Crystal	Case	Method	Remark	Isotropic hyperfine coupling constant of ¹⁷⁷Hf [MHz]	Dipolar ¹⁷⁷Hf hyperfine coupling constant T (A∥ = a$_{iso}$ + 2T) [MHz]
baddeleyite-type hafnium(IV) oxide	Si$_{\mathrm{Hf}}$–N$_{\mathrm{i}}$ complex, charge +2, spin 1/2, about C1 symmetry, nucleus: Hf with 7 O at 1.99 to 2.26 Å, 3.2 Å from the atom with the most spin	DD-PBE0 on HSE06 geometries	the isotropic part lacks core polarization	5.89	0.91